We ran r2SCAN+rVV10//rev-vdW-DF2 on the CH2C* ⟶ CHC* + H* dissociation on the mixed Ru/Si-terminated (110) facet of RuSi (CsCl type) (remark: not checked against measurements) and found that its ΔE_rxn (species adsorbed separately) is 0.84 eV.
When CH3CH(CH2)CH3 ligand loss from Al(CH3CH(CH2)CH3)Cl* to give AlCl* and CH3CH(CH2)CH3* on the Al-terminated γ-TiAl(110) surface is calculated with RPBE//rev-vdW-DF2 (remark: this method puts whole depositions too far uphill), the ΔE_rxn (species adsorbed separately) is 0.26 eV.
When the formation of MoOCl2* and NH* from MoO(NH)Cl2* on the Mo/N-terminated (001) facet of β-phase Mo2N is calculated with RPBE//rev-vdW-DF2 (remark: this method puts whole depositions too far uphill), the ΔE_rxn (species adsorbed separately) is 0.50 eV.
We ran RPBE//rev-vdW-DF2 on the reaction cyclo[CH2CH2CHCHCH2CHCHCH]* + O* → cyclo[CCH2CH2CHCHCH2CHCH]* + OH* on Rh(211) (remark: not checked against measurements) and found that its ΔE_rxn (species adsorbed separately) is -0.33 eV.
When the dissociation step Al(C5H7O2)* → Al* + C5H7O2* (C5H7O2 = acetylacetonate) on Ru(0001) (acac: acetylacetonate) is calculated with r2SCAN+rVV10//rev-vdW-DF2 (remark: this method puts whole depositions too far uphill), the ΔE_rxn (species adsorbed separately) is 0.97 eV.
When the reaction IrCl3* + Zn* → IrCl2* + ZnCl* on Ir(111) is calculated with optB88-vdW//rev-vdW-DF2 (remark: this method puts whole depositions too far uphill; a bond is so stretched that an adsorbate may be little more than its pieces), the ΔE_rxn (species adsorbed separately) is -0.53 eV.
We ran RPBE//rev-vdW-DF2 on the elementary step CHCHO* + O* → CCHO* + OH* on Mo(321) (remark: not checked against measurements) and found that its ΔE_rxn (species adsorbed separately) is 0.12 eV.
When the reaction La-O + NH3 → La-NH2 + H-O of one molecule with one La-O bond in non-crystalline LaAlO3 (lowest found in a search over such bonds) is calculated with PBE0-D3(BJ) on r2SCAN+rVV10 geometries (remark: the same calculation in r2SCAN+rVV10 missed its lab check on reaction energies; a learned potential made the glass; the search is unsure in glasses with a metal; the attacked bond doesn't fully break), the energy of the product minus that of the free molecule plus the empty glass is -0.88 eV.